First-principles data

compound  symmetry  case  method  remark  result
Ir(111) under 1.5% of biaxial compression  -  -  RPBE  -  workfunction 5.32 eV
InGaZnO4 (amorphous, low density, 5.24 g/cm³)  -  O atom (bonded to 3 In and 1 Zn; 3.42 Å from the defect) at an O vacancy holding one H (charge -1; as H on metal; the missing O was bonded to 1 In, 1 Ga and 1 Zn; nearest metals Ga at 1.7 Å, Zn at 1.9 Å, Zn at 2.9 Å, In at 3.2 Å and In at 3.6 Å)  LAK on r2SCAN geometries  such values missed their lab check; a learned potential made the glass; it may ionize in a larger cell; metals trap two of the electrons, and in HSE06 such forms are almost never as stable as charge +1  ¹⁷O C_Q 3.57 MHz
Cl-covered Si(001)-2×1 with rebonded SB steps  -  reaction H2(g) + Cl* → H* + HCl(g) (exchange with a surface group; the two bonds swap partners) at a surface Si atom that is rebonded to a step, 4.73 nm² cell  RPBE//r2SCAN+rVV10  not checked against measurements  activation energy from the adsorbed state 2.16 eV; transition state energy with respect to the isolated reactants 2.28 eV; reverse activation barrier measured from the adsorbed final state 1.05 eV
densified SiO2 glass  -  one H2 molecule, at the migration bottleneck of one glass model, inside a ring with 10 Si and 10 O members, centred 1.84 Å from the nearest atom before gas insertion, tightest contact 2.16 Å from guest H to host O  transition-state theory on r2SCAN+rVV10  not checked against measurements; the glass is a bond-switching model; uncertain by an order of magnitude or more; a real film may be far more permeable  log10(P in mol/m/s/Pa) for the given cell, dilute-gas regime, 25 °C -27.0; log10(P in mol/m/s/Pa) for the given cell, dilute-gas regime, 200 °C -21.9; log10(P in mol/m/s/Pa) for the given cell, dilute-gas regime, 400 °C -19.2; log10(P in mol/m/s/Pa) for the given cell, dilute-gas regime, 900 °C -16.5
gas-phase reaction H2O + SiF(OSiH3)3 → HF + Si(OH)(OSiH3)3  -  second reactant: a molecular model of a fluoride; surface modeled: silica  transition-state theory with Eckart tunneling on PW6B95-D3(BJ)//ωB97X-D3(BJ)  not checked against measurements  log10 of the bimolecular rate constant in cm³/(molecule·s) at 100 °C (high-pressure limit) -29.4; log10 of the bimolecular rate constant in cm³/(molecule·s) at 200 °C (high-pressure limit) -26.2; log10 of the bimolecular rate constant in cm³/(molecule·s) at 300 °C (high-pressure limit) -24.0; log10 of the bimolecular rate constant in cm³/(molecule·s) at 400 °C (high-pressure limit) -22.4
oxygen interstitial defect in a-In-Ga-O, In/Ga = 3/1  -  peroxo site, q = 0 geometry: d(O–Ga) = 2.07 Å, d(O–In) = 2.25 and 2.61 Å, d(O′–In) = 2.05 and 2.19 Å  DFT (r2SCAN)  a learned potential made the glass; not checked against measurements, and a related check on crystals missed; one site in one model  (0/2−) CTL above the VBM 0.92 eV
HfCl4 on Mo(110) bearing a (2×1) half layer of O at threefold sites  -  intact molecule, surface coverage 0.89 nm^-2  RPA@PBEsol//r2SCAN+rVV10  not checked against measurements; at best metastable, as a reacted form is lower in r2SCAN+rVV10  binding energy to the surface (negative if bound) -2.30 eV
decomposition of SiH2OCH(CH3)2* into CH3CH(CH3)O* + SiH2* on the Si-terminated (021) facet of TiSi2 in the C49 structure (cell axes a < c < b)  -  -  rev-vdW-DF2  not checked against measurements  ΔE_rxn (species adsorbed separately) -0.42 eV
Cu (copper)  Fm-3m, No. 225  vacancy-mediated jump of one Ni solute atom into an adjacent vacant Cu site, d = 2.53 Å, Δ(x, y, z) = (0, 0.5, 0.5) in fractional coordinates  LAK + a wind-force scattering model  the same calculation in r2SCAN missed its lab check  wind effective valence times resistivity, K, with the current parallel to the atomic jump (negative sign for a wind force along the electron flow) -172 uOhm cm
a-HfO2 functionalized with OH at 6.7 groups/nm²  -  Cl atom (in ClF, which has no bond to the surface; bonded to F) of reacted ClF3 (split into ClF (with no bond to the surface) and 2 × F (on Hf)), adsorbed at a surface density of 0.84 × 10¹⁴ per cm²  r2SCAN on r2SCAN+rVV10 geometries  one small patch, and a learned potential made the glass; other products may be lower  Bader charge on Cl in the ground state 0.36 e
first intermediate in the aqueous cleavage of the Si-Si bond of Si(OH)3-SiH3 (a cluster model of silicon) by HO2⁻ (keeping its O-O bond)  -  3 further explicit waters, etchant at 1 mol/L, associative path; at this point: adduct  B3LYP-D4/C-PCM  -  distance between the central Si and the leaving Si 2.375 Å
alpha-Al2O3  R-3c  La on Al's site, charge +1, spin 1/2, about C1 symmetry, nucleus: Al with 6 O at 1.78 to 2.22 Å, 2.22 Å from the atom with the most spin  r2SCAN on HSE06 geometries  the isotropic part lacks core polarization  a_iso(²⁷Al) -15.8 MHz; axial part b of the aluminum-27 hyperfine interaction (A∥ = A_iso + 2b) 0.34 MHz
the reaction 1/2 [RuCl2(CO)3]2(g) + 1/3 B2H6(g) → Ru(s) + 2/3 BCl3(g) + 3 CO(g) + H2(g)  -  -  ωB97M(2) with measured sublimation enthalpies  the same calculation in ωB97M-V missed its lab check  ΔH(298 K) of reaction 1.57 eV
Si in place of one Nb atom 2.2 Å below the Nb(110) surface  -  -  BEEF-vdW on rescaled rev-vdW-DF2 geometries  the same calculation in rev-vdW-DF2 missed its lab check on pure metals  E_f(Si_Nb) with respect to solid Si and Nb -0.71 eV; energy of the impurity at this site relative to the same kind of site 4.6 Å deep (negative means more stable here) 0.34 eV
the reaction Rh(CH2CHCH2)(CO)2* + O* → Rh(CH2CHCH2)(CO)* + CO2* on Rh(211)  -  -  optB88-vdW//rev-vdW-DF2  this method puts whole depositions too far uphill  ΔE_rxn (species adsorbed separately) 0.32 eV
solid Si2I6  -  molecular crystal, space group Pnma, 4 formula units per primitive cell  rev-vdW-DF2  -  ⟨Si–I⟩ 2.464 Å; mean Si-Si bond length 2.345 Å; closest intermolecular I···I contact 4.08 Å; minimum intermolecular I–Si distance 4.36 Å